Within SevenNet-l3i5 (machine-learned potential), NpAsTe (P4/nmm) is found to have a volume of 25 Å³/atom. Within DFT (PBEsol), FePb4S2Te3 (I4mm) is found to have a density of 7.869 g/cm³, a mean distance to the nearest neighbour of 2.826 Å, a lattice constant a of 4.313 Å, a lattice constant c of 30.21 Å and a mean distance from the Fe site to its 6 nearest neighbours of 2.888 Å. Within r2SCAN meta-GGA, Ni2V2O7 (C2/c) (remark: not the ground state) is found to have a density of 3.835 g/cm³, a mean distance to the nearest neighbour of 1.740 Å, a lattice constant a of 7.522 Å, a lattice constant b of 8.085 Å, a lattice constant c of 10.13 Å and a β of the conventional cell of 111.4 °. Within SevenNet-0 (machine-learned potential), Mg2YSbO6 (R3) is found to have a formation energy of -2.5 eV/atom. Pd2AuCuSn4 (P312) was studied in HSE06 hybrid DFT (remark: doubtful: it includes the strain energy of another functional's geometry), where its energy relative to the P-3m1 order equals 9.365 meV/atom. Within EAM (force field), Pd2Pb (P63/mmc) (-1% biaxial strain in the (0001) plane) is found to have an energy relative to the unstrained cell of 2.509 meV/atom and a mean in-plane stress, positive in tension of -2.100 GPa. Within PET-OMat-S (machine-learned potential), AcLaTl2Te3Se (C2/m) (+1% biaxial (001) strain at constant perpendicular cell length) is found to have an energy relative to the unstrained cell of 1.490 meV/atom and a mean in-plane stress, positive in tension of 0.596 GPa. Al2TeO6 (P-31m) was studied in PBEsol0, where its theoretical smallest direct gap equals 4.472 eV.